- gas-phase dissociative ionization e⁻ + MgEt2 → MgEt⁺ + C2H5 + 2 e⁻: ωB97M-V//ωB97X-D3(BJ) (remark: not checked against measurements) 0 K thermochemical threshold energy 8.77 eV
- gas-phase dissociative ionization e⁻ + OtBu → tBu⁺ + O + 2 e⁻, parent molecule: tert-butoxyl radical: PBE0-D3(BJ)//ωB97X-D3(BJ) (remark: not checked against measurements) 0 K thermochemical threshold energy 10.60 eV
- CF3⁻ formation from C2F5CN by gas-phase DEA with loss of neutral CF2CN, parent molecule: pentafluoropropionitrile: PBE0-D3(BJ)//ωB97X-D3(BJ) (remark: not checked against measurements) 0 K thermochemical threshold energy 1.89 eV
- electron-impact ion-pair formation from gas-phase Re(OH) giving Re⁺ + OH⁻: ωB97M-V//ωB97X-D3(BJ) (remark: not checked against measurements; unsure, as CCSD(T) disagrees; includes a large, rough spin-orbit shift) 0 K thermochemical threshold energy 9.80 eV
- gas-phase dissociative electron attachment e⁻ + PH2(tBu) → PH2 + tBu⁻: CCSD(T)//ωB97X-D3(BJ) (remark: not checked against measurements) 0 K thermochemical threshold energy 2.82 eV
- WI2 + I⁻ channel of DEA to gaseous WI3: CCSD(T)//ωB97X-D3(BJ) (remark: not checked against measurements) 0 K thermochemical threshold energy 0.06 eV
- gas-phase dissociative electron attachment e⁻ + GeCl3(acac) → GeCl3⁻ + acac, acac: acetylacetonato: B2GP-PLYP-D3(BJ)//ωB97X-D3(BJ) (remark: not checked against measurements) 0 K thermochemical threshold energy -0.65 eV
- gas-phase ion-pair formation e⁻ + ZrCpCl2 → ZrCl2⁺ + Cp⁻ + e⁻: CCSD(T)//ωB97X-D3(BJ) (remark: not checked against measurements) 0 K thermochemical threshold energy 10.36 eV
- gas-phase reaction e + Co(CO)2(NO)(N2) → N2⁺ + Co(CO)2(NO) + 2e: r²SCAN-D4//ωB97X-D3(BJ) (remark: not checked against measurements) 0 K thermochemical threshold energy 16.39 eV
- the gas-phase ion-pair formation e⁻ + Rh(hfac)(cod) → Rh(cod)⁺ + hfac⁻ + e⁻, cod: 1,5-cyclooctadiene, hfac: hexafluoroacetylacetonato: B2GP-PLYP-D3(BJ)//ωB97X-D3(BJ) (remark: not checked against measurements) 0 K thermochemical threshold energy 6.76 eV
- gas-phase dissociative ionization e⁻ + HfMe3 → HfMe2 + CH3⁺ + 2 e⁻: ωB97M-V//ωB97X-D3(BJ) (remark: not checked against measurements; the spin-orbit correction may lower a closed shell slightly too much) 0 K thermochemical threshold energy 12.79 eV
- process e⁻ + CF3CH2OCF2CHF2 → CF3CH2OCF2⁻ + CHF2 (DEA, gas phase), parent molecule: 1,1,2,2-tetrafluoroethyl 2,2,2-trifluoroethyl ether: r²SCAN-D4//ωB97X-D3(BJ) (remark: not checked against measurements) 0 K thermochemical threshold energy 2.12 eV